crystal	system	functional	remark	⁷¹Ga quadrupole coupling constant (C_Q) [MHz]
low-density amorphous InGaZnO4 (4.75 g/cm³)	Ga atom (bonded to 4 O at 1.81 to 1.92 Å), pristine structure from quench run 4	LAK on r2SCAN geometries	such values missed their lab check; a learned potential made the glass	32.0